Calculated properties

[r2SCAN meta-GGA] Si dangling bond (backed by three O) with added SH near the interface of SiO2 on Si(001), 3.1 Å into the a-SiO2 from interface 1 (remark: one site in one model; this method missed its lab check): S-H bond length, charge state 0 = 1.348 Å, harmonic S-H stretch wavenumber, charge state 0 = 2655 1/cm, anharmonic S-H stretch wavenumber, charge state 0 = 2565 1/cm, harmonic S-D bond-stretching wavenumber, charge state q = 0 = 1907 1/cm, anharmonic S–D stretching-mode wavenumber (q = 0) = 1860 1/cm
[r2SCAN meta-GGA] Si dangling bond (backed by three Si) with added SH near the interface of HfO2 on Si(001), 0.6 Å deep in Si, interface 1, top HfO2/Si(001) interface (remark: one site in one model; this method missed its lab check): S-H bond length, charge state 0 = 1.349 Å, harmonic S-H stretch wavenumber, charge state 0 = 2609 1/cm, anharmonic S-H stretch wavenumber, charge state 0 = 2507 1/cm, harmonic S-D bond-stretching wavenumber, charge state q = 0 = 1873 1/cm, anharmonic S–D stretching-mode wavenumber (q = 0) = 1820 1/cm
[r2SCAN meta-GGA] Si dangling bond (backed by three O) with added SH near the interface of SiO2 on the polar faces of 4H-SiC, 4.6 Å inside the amorphous SiO2 layer from interface 1, which it forms with the Si face ((0001)) of 4H-SiC (remark: one site in one model; this method missed its lab check): S-H bond length, charge state 0 = 1.341 Å, harmonic S-H stretch wavenumber, charge state 0 = 2704 1/cm, anharmonic S-H stretch wavenumber, charge state 0 = 2613 1/cm, harmonic S-D bond-stretching wavenumber, charge state q = 0 = 1942 1/cm, anharmonic S–D stretching-mode wavenumber (q = 0) = 1894 1/cm